First-principles data

PBEsol on HSE06 geometries gives B on Si's site next to interstitial F in zinc-blende SiGe (F-43m) (an ordered alloy, charge -1, spin 1/2, about C3v symmetry, nucleus: Si with 4 Ge at 2.39 to 2.40 Å, 5.55 Å from the atom with the most spin, mean of 3 alike) (remark: this charge is never the stable one; probably depends on the cell's size; the isotropic part lacks core polarization) a Fermi-contact hyperfine coupling a for silicon-29 of -29.8 MHz and an A_dip(²⁹Si) (A∥ = A_iso + 2A_dip) of -2.12 MHz. DD-PBE0 on HSE06 geometries predicts that Au in an interstitial position in 4H-SiC (P6₃mc) (4H polytype, charge 0, spin 1/2, about C1 symmetry, nucleus: Si with 4 C at 1.85 to 1.91 Å and 1 Si at 2.45 Å, 2.45 Å from the atom with the most spin) (remark: this charge is never the stable one; the isotropic part lacks core polarization) has a Fermi-contact hyperfine coupling a for silicon-29 of -23.3 MHz and an A_dip(²⁹Si) (A∥ = A_iso + 2A_dip) of -0.35 MHz.